[PET-OMat-S (machine-learned potential)] Ga2AlSb3 [Imm2]: compression modulus = 47 GPa